DFT results

- Ga2Te5 (space group I4/m), +2.4% (001) biaxial strain: PET-MAD-S 1.6 (machine-learned potential) strain-induced change in total energy 3.622 meV atom⁻¹, average in-plane stress (tensile positive) 0.689 GPa